crystal & system & method & density of states within about 0.2 eV of the Fermi level [states/eV per atom] \\
\hline
HfZr3Nb & slab model of the (010) surface, with a thickness of about 14 Å, orientation given in the ordered crystal's own axes & MS-B86bl & 1.310 \\